Calculated properties

formula; system; functional; remark; calculated bandgap (Eg) of the slab model before recoil momentum is imparted [eV]
monolayer of MoS2, then modified (added F: 1.4 per nm²); recoil ejection of SF2 from the surface, kick along the outward normal to the group SF2 as a whole, which has 3 S-Mo bonds to the surface and whose S lies 1.35 Å below the highest atom, 1.40 nm² cell at 0 K; r²SCAN; on a coarse k-mesh that may miss the band edges; 1.63